Calculated properties

According to rev-vdW-DF2 + harmonic transition-state theory, outward migration of fluorine at Mo(111) (F areal density 1.9 nm⁻², from the energetically preferred site 2.15–4.3 Å below the surface to that in the top 2.15 Å) (remark: not checked against measurements) has a log10 of the rate constant in s⁻¹ (200 °C) of 9.3, a log10 of the rate constant in s⁻¹ (300 °C) of 10.0 and a log10 of the rate constant in s⁻¹ (400 °C) of 10.4.
At the transition-state theory on r2SCAN+rVV10 level, the reaction W-O + H2S → W-SH + H-O of one molecule with one W-O bond in amorphous phase of WO₃ (attack on W bonded to 4 O, cleaving one typical 1.81 Å bond to O that bridges 2 W at 124°) (remark: not checked against measurements; a learned potential made the glass; its cells are open ones, with large voids; the search is unsure in glasses with a metal; the attacked bond doesn't fully break; no tunnelling or back reaction) shows a log10 of the rate constant in s⁻¹ (once the molecule is beside the bond, 400 °C) of 4.1, a log10 of the rate per bond in s⁻¹ (in equilibrium with the gas at 1 bar, 400 °C) of -0.5, a log10 of the rate constant in s⁻¹ (once the molecule is beside the bond, 900 °C) of 7.7 and a log10 of the rate per bond in s⁻¹ (in equilibrium with the gas at 1 bar, 900 °C) of 1.9.
At the r2SCAN+rVV10 + harmonic transition-state theory on rescaled rev-vdW-DF2 geometries and vibrations level, F in-diffusion at Al/Rh-terminated RhAl(110) (the most weakly bound atom of an adsorbed layer of 10.6 F atoms/nm² (8 per cell), with the others left on the surface, from its most stable site on the surface to that 2.15 to 4.3 Å deep) (remark: not checked against measurements; the layer reconstructs the surface, and other reconstructions may be lower; metastable, as a structure with another adatom moved lies lower) shows a log10 of the rate constant in s⁻¹ (200 °C) of -37.2, a log10 of the rate constant in s⁻¹ (300 °C) of -28.6 and a log10 of the rate constant in s⁻¹ (400 °C) of -22.5.
At the r2SCAN+rVV10 + harmonic transition-state theory on rescaled rev-vdW-DF2 geometries and vibrations level, H out-diffusion at Al-terminated Al₃Ti(110) (from the most stable absorbed state of H at depth 2.15–5 Å to that at depth ≤ 2.15 Å, at 1.4 atoms/nm², tunneling ignored) (remark: not checked against measurements) shows a log10 of the rate constant in s⁻¹ (200 °C) of 10.4, a log10 of the rate constant in s⁻¹ (300 °C) of 10.8 and a log10 of the rate constant in s⁻¹ (400 °C) of 11.1.
At the transition-state theory on r2SCAN+rVV10 level, the reaction In-O + NH3 → In-NH2 + H-O of one molecule with one In-O bond in amorphous phase of In₂O₃ (reaction at one typical 2.16 Å bond, where the attacked In has 6 O ligands and the departing O binds 4 In at 100°, 110° and 127° to that bond) (remark: not checked against measurements; a learned potential made the glass; other bonds change too; may be several orders of magnitude too high; the search is unsure in glasses with a metal; includes the molecule's move from another atom, where it may react more easily; no tunnelling or back reaction) shows a log10 of the rate constant in s⁻¹ (once the molecule is beside the bond, 25 °C) of 6.8.
At the transition-state theory on r2SCAN+rVV10 level, the reaction Hf-O + NH3 → Hf-NH2 + H-O of one molecule with one Hf-O bond in amorphous phase of Hf₂Si₂O₅N₂ (at one representative 2.33 Å Hf–O bond, attacked Hf coordinated by 5 O and 2 N, leaving O by 1 Si and 2 Hf at 87° and 108° to that bond) (remark: not checked against measurements; a learned potential made the glass; other bonds change too; the search is unsure in glasses with a metal; includes the molecule's move from another atom, where it may react more easily; the attacked bond doesn't fully break; no tunnelling or back reaction) shows a log10 of the rate constant in s⁻¹ (once the molecule is beside the bond, 400 °C) of 3.3 and a log10 of the rate constant in s⁻¹ (once the molecule is beside the bond, 900 °C) of 7.6.
According to rev-vdW-DF2 + harmonic transition-state theory, outward migration of oxygen at Ru(0001) (surface coverage of 10.5 O atoms per nm², 6 per supercell, most weakly adsorbed atom going from its most favorable site no deeper than 2.15 Å to its most favorable surface site, the rest left on the surface) (remark: not checked against measurements) has a log10 of the rate constant in s⁻¹ (200 °C) of -1.4, a log10 of the rate constant in s⁻¹ (300 °C) of 1.2 and a log10 of the rate constant in s⁻¹ (400 °C) of 3.0.
At the transition-state theory on r2SCAN+rVV10 level, the reaction Ge-Ge + H2 → Ge-H + H-Ge of one molecule with one Ge-Ge bond in amorphous phase of GeSe (at one 2.5 Å bond picked for a low product, with the attacked Ge bonded to 3 Se and 1 Ge, and the leaving Ge to 4 Ge at angles of 82°, 107° and 112° to the bond) (remark: not checked against measurements; a learned potential made the glass; may be several orders of magnitude too high; no tunnelling or back reaction) shows a log10 of the rate constant in s⁻¹ (once the molecule is beside the bond, 25 °C) of -12.1 and a log10 of the rate per bond in s⁻¹ (in equilibrium with the gas at 1 bar, 25 °C) of -25.1.
According to r2SCAN+rVV10 + harmonic transition-state theory on rescaled rev-vdW-DF2 geometries and vibrations, outward diffusion of C at the stepped Rh(211) surface (1.4 C atoms/nm², from its most stable site 2.15 to 4.3 Å deep to that up to 2.15 Å deep) (remark: the same calculation in rev-vdW-DF2 missed its lab check; the slab may have a lower magnetic state) has a log10 of the rate constant in s⁻¹ (200 °C) of -4.3, a log10 of the rate constant in s⁻¹ (300 °C) of -1.3 and a log10 of the rate constant in s⁻¹ (400 °C) of 0.8.
At the rev-vdW-DF2 + harmonic transition-state theory level, F out-diffusion at Sc-terminated ScSi(010) (axes c < a < b, the most weakly bound atom of an adsorbed layer of 5.2 F atoms/nm² (3 per cell), with the others left on the surface, from its most stable site up to 2.15 Å deep to that on the surface) (remark: not checked against measurements; a lower route may have been missed; the saddle leads to a state with another adatom moved) shows a log10 of the rate constant in s⁻¹ (200 °C) of 10.6, a log10 of the rate constant in s⁻¹ (300 °C) of 11.0 and a log10 of the rate constant in s⁻¹ (400 °C) of 11.3.
At the r2SCAN+rVV10 + harmonic transition-state theory on rescaled rev-vdW-DF2 geometries and vibrations level, B diffusion toward the bulk at the (111) face of Ni in its ferromagnetic state (starting at the energetically preferred surface site and ending at the preferred site in the first 2.15 Å below the surface, 2.1 B atoms/nm²) (remark: not checked against measurements) shows a log10 of the rate constant in s⁻¹ (200 °C) of 1.0, a log10 of the rate constant in s⁻¹ (300 °C) of 3.1 and a log10 of the rate constant in s⁻¹ (400 °C) of 4.6.
According to transition-state theory on r2SCAN+rVV10, the reaction Si-O + NH3 → Si-NH2 + H-O of one molecule with one Si-O bond in amorphous TiSi2O6 (at one 1.64 Å bond picked for a low transition state, with the attacked Si bonded to 4 O, and the leaving O to 1 Si and 1 Ti at an angle of 140° to the bond) (remark: not checked against measurements; a learned potential made the glass; other bonds change too; the search is unsure in glasses with a metal; includes the molecule's move from another atom, where it may react more easily; rough, as the saddle's unstable mode wasn't resolved; no tunnelling or back reaction) has a log10 of the rate constant in s⁻¹ (once the molecule is beside the bond, 400 °C) of 4.3 and a log10 of the rate constant in s⁻¹ (once the molecule is beside the bond, 900 °C) of 7.6.